Computed values

With r2SCAN, we obtain for Sr2Cu2CdGe3 in Amm2 a formation energy of -0.4 eV per atom.
With r2SCAN, we obtain for FePd9Zn2 in P4/mmm, No. 123 (remark: doubtful: it includes the strain energy of another functional's geometry) a formation energy of -0.3 eV per atom.
Calculations on Pd2Ag2Sn3 in Amm2, No. 38 with PET-OMat-S (machine-learned potential) yield a formation energy of -0.1 eV per atom.
With PET-OMat-S (machine-learned potential), we obtain for ScPd2Sb in Immm, No. 71 a formation energy of -0.8 eV per atom.
With r2SCAN, we obtain for LiTiPt6 in P4/mmm, No. 123 a formation energy of -0.7 eV per atom.
Calculations on BaAgGa3 in I4mm with r2SCAN yield a formation energy of -0.4 eV per atom.
Calculations on Fe7Mn3PdNi3 in P4mm, No. 99 with r2SCAN (remark: doubtful) yield a formation energy of 0.0 eV per atom.
Calculations on CsLuO2 in R-3m with PBEsol yield a formation energy of -2.7 eV per atom.
With LAK, we obtain for MgIr2O6 in Cmmm, No. 65 (remark: doubtful: it includes the strain energy of another functional's geometry) a formation energy of -1.4 eV per atom.
With PET-OMat-S (machine-learned potential), we obtain for NbW2S3Se3 in P3m1, No. 156 (remark: doubtful: it includes the strain energy of another functional's geometry) a formation energy of -0.7 eV per atom.
Calculations on NaPb2F5 in I4/mmm with rev-vdW-DF2 yield a formation energy of -2.4 eV per atom.
With HSE06, we obtain for Ta2Nb2GeP7 in P1, No. 1 (remark: doubtful: it includes the strain energy of another functional's geometry) a formation energy of -0.7 eV per atom.
With SCAN+rVV10, we obtain for WZ InAs a formation energy of -0.3 eV per atom. In the lab, InAs (F-43m) shows a formation enthalpy of -58.6 kJ/mol (298 K).
With HSE06, we obtain for Y4Co3Pt in P4/mmm, No. 123 (remark: doubtful: it includes the strain energy of another functional's geometry) a formation energy of -0.6 eV per atom.
With TPSS, we obtain for Ca3Y in P4/mmm (remark: doubtful: it includes the strain energy of another functional's geometry) a formation energy of 0.1 eV per atom.
Calculations on HfVS2Se2 in P-3m1, No. 164 with rVV10 yield a formation energy of -1.1 eV per atom.
Calculations on NbRu3 in P6_3/mmc, No. 194 with PBEsol yield a formation energy of -0.1 eV per atom.
Calculations on SnC2N2Se2 in P-1, No. 2 with LDA (remark: doubtful: it includes the strain energy of another functional's geometry) yield a formation energy of 0.3 eV per atom.
With SCAN+rVV10, we obtain for KSmS2 in R-3m a formation energy of -2.1 eV per atom.
Calculations on Mg2CdZn4O7 in R3m, No. 160 with PBEsol yield a formation energy of -1.7 eV per atom.
With vdW-DF2, we obtain for CaLaFe4Si4 in P4/mmm, No. 123 (remark: doubtful: it includes the strain energy of another functional's geometry) a formation energy of -0.3 eV per atom.
With PBEsol, we obtain for Ca3Ga3Sn2VO14 in P321, No. 150 a formation energy of -2.2 eV per atom.
With SCAN, we obtain for Ti2AuAg in Pmma (remark: doubtful: it includes the strain energy of another functional's geometry) a formation energy of -0.4 eV per atom.
With vdW-DF2, we obtain for BaWO4 in I41/amd a formation energy of -3.0 eV per atom. In experiments on BaWO4 (I41/a), the formation enthalpy is -407.7 kcal/mol (298 K).
With PBEsol, we obtain for Rh4Zn3Sn in I4/mmm, No. 139 a formation energy of -0.5 eV per atom.
Calculations on Ba3MgTa2Se9 in P-3m1, No. 164 with r2SCAN yield a formation energy of -1.5 eV per atom.
Calculations on SrCaO2 in P-3m1 with MACE-MPA-0 (machine-learned potential) yield a formation energy of -2.9 eV per atom.
Calculations on CaNi2Sb2 in I4/mmm, No. 139 with PBEsol yield a formation energy of -0.5 eV per atom.
With r2SCAN, we obtain for ScAgCu4 in F-43m, No. 216 a formation energy of -0.2 eV per atom.
With HSE06, we obtain for Fe3IrSi4 in R3, No. 146 (remark: doubtful) a formation energy of -0.3 eV per atom.
With r2SCAN, we obtain for In6PBi2Sb3 in Cm a formation energy of -0.2 eV per atom.
With vdW-DF2, we obtain for Y4TiP5 in I4/m, No. 87 (remark: doubtful: it includes the strain energy of another functional's geometry) a formation energy of -1.5 eV per atom.